formula, system, functional, remark, "unrelaxed binding energy of SiF (cost of removal as a neutral unit, all atoms fixed) [eV]"
"Si(100)-(2×1), with one F on each dimer atom", "recoil ejection of SiF from the surface, kick 25° from the outward normal at a random open azimuth to the group SiF as a whole, which has 3 Si-Si bonds to the surface and whose Si lies 1.51 Å below the highest atom, 1.18 nm² cell at 0 K", r2SCAN, this method missed its lab check on differences between elements' cohesive energies, 6.23